Q: What does SevenNet-0 (machine-learned potential) give for W7Rh6 [R-3m] (remark: without LO-TO splitting)?
A: The maximum zone-center phonon frequency (no LO-TO splitting) is 340 cm^-1.

Task: estimate the DFT (PBEsol) result for Cu<sub>2</sub>PtAl<sub>3</sub> [#123].
Answer: formation energy from the elements -0.45 eV per atom

Q: What does hybrid DFT (HSE06) give for monoclinic iron(III) niobate [#13] (+1% equibiaxial strain in (001))?
A: The maximum spin magnetic moment on a single atom is 4.237 Bohr magnetons.

Task: estimate the hybrid DFT (HSE06) result for PbCdSe2 [P4/mmm] (on the lattice of PbHgSe2).
Answer: N(E) within ~0.2 eV of E<sub>F</sub> 0.289 states/eV per atom

Q: What does DFT (r2SCAN) give for HfZr<sub>2</sub>SiC<sub>4</sub> [#156] (external pressure of 2.5 GPa)?
A: The average electron effective mass is 0.54 mₑ.

Q: What does rev-vdW-DF2 give for Co<sub>4</sub>STe<sub>3</sub> [#99]?
A: The mean atomic volume is 19.3 Å3/atom.

Task: estimate the r2SCAN+D3(BJ) result for C<sub>16</sub>H<sub>8</sub>Te<sub>3</sub> [#19].
Answer: calculated minimum direct band gap 2.202 eV

Task: estimate the AM05 result for Na3Ag3As2 [R-3m] (on the lattice of Na3Ag3Sb2).
Answer: calculated minimum direct band gap 0.684 eV

Task: estimate the DFT (r2SCAN) result for LaIrGa<sub>2</sub> [#63].
Answer: calculated energy band gap 0.00 eV

Q: What does hybrid DFT (HSE06) give for BaSn<sub>2</sub>Te<sub>3</sub> [#164] (+2.4% strain along [0001], no Poisson relaxation)?
A: The calculated minimum direct band gap is 1.037 eV, the ΔE vs. the undeformed cell is 3.850 meV per atom and the applied uniaxial stress (σ > 0 for tension) is 1.458 GPa.

Task: estimate the DFT (r2SCAN) result for BaAu3Ni2 [P6/mmm] (remark: without LO-TO splitting).
Answer: maximum zone-center phonon frequency (no LO-TO splitting) 227 cm^-1

Task: estimate the DFT (r2SCAN) result for Nb<sub>4</sub>ZnC<sub>2</sub>As [#187] (-0.75% equibiaxial strain in (0001)).
Answer: lattice strain Δd/d<sub>0</sub> of the (0001) planes 0.711 %

Task: estimate the DFT (PBEsol) result for Mn4Co8Sn3Si [R-3m].
Answer: formation energy from the elements -0.18 eV per atom

Task: estimate the AK13 result for Ga<sub>2</sub>AlB<sub>2</sub>As<sub>5</sub> [#8] (-0.5% equibiaxial strain in (010)).
Answer: reciprocal of the direction-averaged inverse hole effective mass 0.244 mₑ

Task: estimate the DFT (PBEsol) result for TaIrCo<sub>4</sub> [#216].
Answer: v<sub>L</sub> (polycrystal) 5.327 km s⁻¹, polycrystalline transverse sound velocity 2.817 km s⁻¹ and Debye temperature (elastic) 411.1 K

Task: estimate the DFT (LDA) result for WSn<sub>3</sub>S<sub>2</sub>Se<sub>6</sub> [#156] (remark: doubtful: it includes the strain energy of another functional's geometry).
Answer: formation energy from the elements -0.18 eV per atom